Simulation summary

[RPBE on rescaled r2SCAN geometries] cubic Cu [Fm-3m, no. 225], (111) cleavage with Mn replacing Cu atoms at the fracture plane, 9.04 Mn per nm² or 1 per 2 primitive cells of the plane, neutral cell, cut between atomic planes 2.06 Å apart (remark: not checked against measurements): W_sep(with Mn) − W_sep(pure) per Mn atom for rigid cleavage = 0.11 eV, maximum traction under rigid separation (estimated at the r2SCAN peak-traction opening) = 18.1 GPa, estimated change in peak cohesive stress (σ_max − σ_max,pure)/σ_max,pure at the r2SCAN peak-traction opening = 4.6 %